a-InGaZnO (In:Ga:Zn = 2:3:1), Ga atom (bonded to 4 O; 3.88 Å from the defect) at an O vacancy (charge 0; the missing O was bonded to 2 In and 1 Ga; nearest metals In at 2.2 Å, In at 2.3 Å, Ga at 2.9 Å, In at 3.0 Å and Zn at 3.4 Å) by r²SCAN (remark: such values missed their lab check; a learned potential made the glass; it may ionize in a larger cell) => quadrupole coupling C_Q of ⁷¹Ga -7.4 MHz, field-gradient asymmetry η 0.89
gallium arsenide (GaAs), chromium substituting for gallium (Cr_Ga), spin state with total moment 3 μB for defect charge 0 and 4 μB for defect charge -1 by HISS (remark: such values missed their lab check) => vertical emission energy if radiative (electron capture at charge 0) 1.04 eV, vertical photoionization energy (electron release from charge -1) 1.34 eV, vertical emission energy if radiative (hole capture at charge -1) 0.38 eV, vertical photoionization energy (hole release from charge 0) 0.68 eV
the aqueous cleavage of the Si-O bond of Si(NHSiH3)(OSiH3)(OH)-OSiH3 (a cluster model of silicon oxynitride) by water, 3 further explicit waters, in pure water, associative path by ωB97M-V/C-PCM//B3LYP-D4 (remark: this method missed its lab check) => Gibbs energy barrier at 25 °C (largest rise from the reactants or any minimum reached first) 91.6 kJ/mol, log10 of the Eyring rate per bond in s⁻¹ (25 °C, in pure water) -3.3
zinc-blende Si0.5Ge0.5, copper interstitial defect (Cu_i), an ordered alloy, charge +1, atom: Ge with 4 Si at 2.40 to 2.44 Å and 1 Cu at 2.80 Å, 2.8 Å from the defect by HSE06 ΔSCF on r2SCAN geometries (remark: such values missed their lab check; one k-point can split like atoms by about 0.3 eV) => core-level Ge 2p binding-energy shift (relative to the perfect crystal) 0.37 eV
beta-gallium oxide (space group C2/m), oxygen-oxygen pair (O_i–O_i), charge +1, spin 1/2, about C1 symmetry, nucleus: Ga with 4 O at 1.79 to 2.03 Å, 2.41 Å from the atom with the most spin by PBEsol on HSE06 geometries (remark: this charge is never the stable one; the isotropic part lacks core polarization) => isotropic ⁶⁹Ga hyperfine coupling a -9.07 MHz, axial ⁶⁹Ga hyperfine coupling b (A∥ = a + 2b) 1.22 MHz
gas-phase dissociative ionization e⁻ + SnMe3(Me-amd) → SnMe2(Me-amd) + CH3⁺ + 2 e⁻, Me-amd: N,N'-dimethylacetamidinato by ωB97M-V//ωB97X-D3(BJ) (remark: not checked against measurements) => thermochemical threshold energy at 0 K 12.65 eV
clean Si(100)-p(2×2) with buckled dimers, surface Si atom (bonded to 3 Si, and to N of the adsorbate; 0.4 Å below the adsorbate-free surface's top heavy atom) beside intact adsorbed Co(CO)3(NO), surface coverage 0.85 nm⁻² by HSE06 ΔSCF on r2SCAN+rVV10 geometries (remark: its lab check passed, but had no case like this) => core-level Si 2p3/2 binding energy (from the vacuum level of the adsorbate-free surface, calibrated to one measured line) 104.72 eV, core-level Si 2p3/2 binding-energy shift (relative to the substrate's own line) 0.43 eV
product complex of the gas-phase ligand exchange Cu(acac)2 + SiH2Cl2 → Cu(acac)Cl + SiH2ClOC(CH3)(CHC(CH3)(O)), doublet; acac: acetylacetonate by PW6B95-D3(BJ)//ωB97X-D3(BJ) (remark: not checked against measurements) => enthalpy at 298 K relative to the separated reactants -32.6 kJ/mol
α-cristobalite SiO2(101) with 4.9 single silanols per nm², band of the scissor of CH2 bonded to two C (one mode per cell) at the reacting site after the step O-H* + Ru(EtCp)(dmpd) → O-Ru(EtCp)* + Hdmpd (dmpd = 2,4-dimethylpentadienyl), 1.6 nm² cell by r2SCAN+rVV10 (remark: not checked against measurements; the product may have lower forms) => infrared intensity (per cell, field normal to the surface) 2.4 km/mol
indium phosphide (InP) (space group F-43m), S_P at the (110) APB, after a lateral shift from the ideal structure, charge state +1 by r²SCAN (remark: not checked against measurements) => segregation energy (on the site nearest the fault plane, negative if bound) 0.614 eV, segregation energy (on the lowest site near the fault, negative if bound) -0.060 eV
reaction H2* + F* → HF* + H* on Si/Ti-terminated C54-TiSi2(131) (axes a < b < c) by RPBE//rev-vdW-DF2 (remark: not checked against measurements) => reaction energy (each species adsorbed separately) 1.35 eV
palladium (Pd) (space group Fm-3m), oxygen interstitial defect (O_i), minimum-energy position, CN = 4 (O–Pd), via dissociation of H2O into dissolved O and free H2 by r2SCAN+rVV10 on rescaled r2SCAN geometries (remark: the same calculation in r2SCAN missed its lab check on heats of solution; run without spin, though r2SCAN would give the crystal moments) => solution energy (without zero-point energy) 2.98 eV, solution energy (with zero-point energy from r2SCAN) 2.77 eV
Mo(110), with half a layer of O in threefold hollows (2×1), Cl atom (bonded to Hf, and to Mo of the surface) of intact adsorbed HfCl4, coverage 0.89 per nm² by r2SCAN ΔSCF on r2SCAN+rVV10 geometries (remark: not checked against measurements; at best metastable, as a reacted form is lower) => core-level Cl 2p3/2 binding-energy shift (relative to Cl bonded to Hf in gaseous HfCl4, after adding the adsorbate-free surface's work function) -2.07 eV, initial-state part of the Cl 2p3/2 shift (relative to Cl bonded to Hf in gaseous HfCl4, after adding the adsorbate-free surface's work function) 0.39 eV, final-state (screening) part of the Cl 2p3/2 shift (relative to Cl bonded to Hf in gaseous HfCl4, after adding the adsorbate-free surface's work function) -2.46 eV
clean Cu(111), tricarbonyl(trimethylenemethane)ruthenium adsorbed on a full inhibitor layer of trichloro(propyl)silane (bound by Si(nPr)Cl3 → SiC3H7Cl2* + Cl*; 2.0 per nm²), 1.48 nm² supercell by optB88-vdW//r2SCAN+rVV10 (remark: not checked against measurements) => molecular adsorption energy (negative if bound) -0.68 eV
HNEt2 adsorbed on hydroxylated α-Al2O3(0001), with 15.3 bridging OH per nm², 0.73 intact molecules per nm² by RPBE-D3//r2SCAN+rVV10 (remark: not checked against measurements) => adsorption energy (negative if bound) -0.76 eV
an O vacancy with added F near the interface of orthorhombic Hf0.5Zr0.5O2(100) on amorphous SiO2, 0.7 Å into the orthorhombic Hf0.5Zr0.5O2 from interface 1 by HSE (remark: one site in one model; not checked against measurements) => binding energy (positive if bound) relative to a free F atom (charge +1 before and after) 6.82 eV, binding energy (positive if bound) relative to a free F atom (charge 0 before and after) 6.33 eV, binding energy (positive if bound) relative to a free F atom (Fermi level at the VBM of orthorhombic Hf0.5Zr0.5O2) 2.39 eV, binding energy (positive if bound) relative to a free F atom (Fermi level at mid-gap of orthorhombic Hf0.5Zr0.5O2) 5.17 eV, binding energy (positive if bound) relative to a free F atom (Fermi level at the CBM of orthorhombic Hf0.5Zr0.5O2) 6.37 eV
amorphous InGaZnO4 (cooled at 3 K/ps), In atom (neighbours O at 2.03, 2.09, 2.20, 2.24 and 2.34 Å; nearest metal Zn at 2.88 Å; 2.65 Å from the defect) at interstitial H (charge +1; as a hydroxyl; nearest metals Zn at 2.5 Å, Zn at 2.6 Å, In at 2.7 Å, Zn at 2.9 Å and Zn at 3.0 Å) by r²SCAN (remark: not checked against measurements; a learned potential made the glass; without the cell's charged background, about 0.2 eV higher per unit of positive charge; with the core hole its sign may differ) => initial-state In 1s binding-energy shift (relative to its element's mean in the defect-free film) 0.68 eV, initial-state In 1s binding-energy shift (relative to the same atom without the defect) 0.25 eV
HfO2 on the Ga-terminated (001) face of GaAs, O atom (bonded to 1 Ga at 1.85 Å and 2 Hf at 2.03 to 2.19 Å; 1.2 Å into the amorphous HfO2 from the interface) in a stack by HSE (remark: one small model of the interface) => intrinsic-atomic-orbital (IAO) charge of O (ground state) -0.77 e
gas-phase reaction Al(OEt)3 + NH3 → Al(NH2)(OEt)2 + EtOH by CCSD(T)//PBE0-D3(BJ) (remark: not checked against measurements; the saddle lies below the separated products; the reactants first form a complex; the barrier from the reactants' complex may be much higher) => activation enthalpy at 298 K (one step, from separated reactants) -33.4 kJ/mol
substitutional Br at the Ir site 2.3 Å below the Al/Ir-terminated IrAl(110) surface by r2SCAN+rVV10 on rescaled rev-vdW-DF2 geometries (remark: the same calculation in rev-vdW-DF2 missed its lab check on pure metals) => substitution energy (Br taken from gaseous HBr minus ½ H2, Ir returned to solid Ir) 5.33 eV, segregation energy (from the like site 4.4 Å deep, negative if this site is favored) -1.45 eV
gallium nitride (GaN), silicon substituting for nitrogen (Si_N), charge state -1 by r²SCAN (remark: such values missed their lab check) => initial-state N 1s binding-energy shift from the perfect crystal (mean over 5 atoms 3.3 Å from the defect's centre, the lower in value of 2 sorts there) -0.51 eV, initial-state N 1s binding-energy shift from the perfect crystal (mean over 6 atoms 3.3 Å from the defect's centre, the higher in value of 2 sorts there) -0.46 eV
Al atom adsorbed on Al-terminated D022-Al3Hf(101), unreconstructed surface, lowest-energy termination by r2SCAN + transition-state theory with r2SCAN vibrations (remark: this method missed its lab check on pure metals' adatoms) => log10 of the defect's own diffusion coefficient in cm²/s at 300 °C (across [010]) -5.1, log10 of the surface mass-transport diffusivity δD in cm³/s at 100 °C (across [010], stoichiometric crystal) -26.7, log10 of the surface mass-transport diffusivity δD in cm³/s at 300 °C (across [010], stoichiometric crystal) -20.4, log10 of the surface mass-transport diffusivity δD in cm³/s at 400 °C (across [010], stoichiometric crystal) -18.6
gas-phase dissociative electron attachment e⁻ + TiCl(NMe2)2 → Ti(NMe2)2⁻ + Cl by ωB97M-V//ωB97X-D3(BJ) (remark: not checked against measurements) => thermochemical threshold energy at 0 K 4.75 eV
amorphous Si3N4 with 4.3 NH2 and 4.3 NH per nm², reaction [C5HF6O2]* + RuO4 → [C5HF6O2]O2RuO2* at a full inhibitor layer of hexafluoroacetylacetone (enol) (bound by Hhfac + NH2* → C5HO2F6* + NH3; 1.7 per nm²), 1.16 nm² cell, gas at 10 Pa by transition-state theory on HSE06-D3(BJ)//r2SCAN+rVV10 (remark: not checked against measurements; its edge-sharing tetrahedra may be unusually reactive; its electronic state is in doubt; one patch of a glass that a learned potential made; the product can fall back, so it assumes a further step that takes 1 s; the slab has a lower form; with estimated vibrations) => log10 of the net rate per site in s⁻¹, ignoring competing reactions (150 °C) -1.1, log10 of the net rate per site in s⁻¹, ignoring competing reactions (250 °C) -0.8, log10 of the net rate per site in s⁻¹, ignoring competing reactions (350 °C) -0.6